Simulation summary

Q: What does r²SCAN+rVV10 give for a top In atom (originally bonded to 3 O and 3 F) carrying 1 CH3COO (the surface has 1 F fewer) on fluorinated bixbyite In₂O₃(111), F areal density 3.4 × 10¹⁴ cm⁻² (cell area 1.78 nm²) (remark: a state may be metastable)?
A: The atoms-in-molecules (AIM) Bader charge of In is 2.00 e, the total Bader charge on the ligands is -0.67 e, the outward displacement of the In atom is -0.04 Å, the shortest In–surface bond length is 2.09 Å and the number of bonds anchoring the indium atom to the surface that remain is 5.